Computed values

Task: estimate the r²SCAN result for In2AgRh2Mg5 (space group P4/mbm).
Answer: shortest Mg–Rh distance 2.62 Å, shortest Rh–In distance 2.82 Å and shortest Mg–Ag distance 2.94 Å

Q: What does r²SCAN give for Sn5IrBa (space group P4/mmm)?
A: The average Bader volume of Ba is 24.3 Å³, the average Bader volume of Ir is 24.6 Å³ and the average Bader volume of Sn is 26.9 Å³.

Task: estimate the r²SCAN+SOC result for NaRbSiS3 (space group P-1).
Answer: valence-band spin splitting 0.00 meV, valence-band spin-splitting strength αv 0.00 eV Å, energy separation of the spin-split conduction bands 0.00 meV and spin-splitting coefficient αCB 0.00 eV Å

Q: What does r²SCAN give for Hf9V4S (space group P63/mmc)?
A: The computed band gap including spin-orbit coupling is 0.00 eV.

Task: estimate the r²SCAN+U result for CrRbFr2F6 (space group Fm-3m).
Answer: average Fr Bader charge 0.94 e, average Rb Bader charge 0.90 e, average Cr Bader charge 2.05 e and average F Bader charge -0.80 e

Task: estimate the r²SCAN result for SnBaRb2O4 (space group I-4).
Answer: electron band mass 0.45 m_e

Q: What does r²SCAN give for Pd6TaTe (space group P4/mmm)?
A: The shear modulus is 41.4 GPa, the modulus of elasticity is 114 GPa, the Poisson's ratio (μ) is 0.38, the density ρ is 12.2 g/cc, the bulk modulus of elasticity is 156 GPa and the universal elastic anisotropy (AU) is 1.5.

Q: What does r²SCAN give for FeCoNi4S8 (space group F-43m)?
A: The formation energy from the elements is -0.50 eV/atom.